- osmium (P6₃/mmc, no. 194), under uniaxial tension along [2-1-10], all other stress components relaxed: r²SCAN d(Os–Os) (most elongated Os–Os bond, tensile strain ε = 12.5%) 3.080 Å, d(Os–Os) (most elongated Os–Os bond, tensile strain ε = 13.8%) 3.115 Å, d(Os–Os) (most elongated Os–Os bond, tensile strain ε = 15%) 3.149 Å